Simulation summary

Q: What does DFT (PBEsol) give for Cu$_{2}$ScN$_{2}$I (11$\bar{2}$0) (P$\bar{6}$m2) (film 4.8 angstroms in thickness)?
A: The DOS near E$_{F}$ (about ±0.2 eV) is 0.758 states/eV per atom.

Task: estimate the DFT (PBE) result for TiZrSi$_{2}$ (100) (Pmn2$_{1}$) (film 7.4 angstroms in thickness).
Answer: DOS near E$_{F}$ (about ±0.2 eV) 0.590 states/eV per atom

Task: estimate the DFT (PBEsol) result for PtSeTe (11$\bar{2}$0) (P3m1) (film 5.9 angstroms in thickness).
Answer: DOS near E$_{F}$ (about ±0.2 eV) 0.334 states/eV per atom

Task: estimate the DFT (PBEsol) result for SnSi$_{2}$CGe$_{2}$ (100) (Imm2) (film 7.7 angstroms in thickness) (remark: doubtful).
Answer: DOS near E$_{F}$ (about ±0.2 eV) 0.231 states/eV per atom

Q: What does r2SCAN meta-GGA give for ScLa$_{3}$ (100) (Imm2) (film 9.0 angstroms in thickness)?
A: The DOS near E$_{F}$ (about ±0.2 eV) is 1.557 states/eV per atom.

Task: estimate the DFT (PBEsol) result for TiVN2 (P4/mmm).
Answer: DOS near E$_{F}$ (about ±0.2 eV) 0.629 states/eV per atom and average v$_{F}$ 5.179 10⁵ m/s

Q: What does rev-vdW-DF2 give for the (11-20) surface of ZrMoN2 (P-6m2) (7.5 Å film)?
A: The DOS near E$_{F}$ (about ±0.2 eV) is 0.732 states/eV per atom.

Task: estimate the DFT (PBE) result for PdCoSi$_{2}$ (P2$_{1}$).
Answer: DOS near E$_{F}$ (about ±0.2 eV) 0.439 states/eV per atom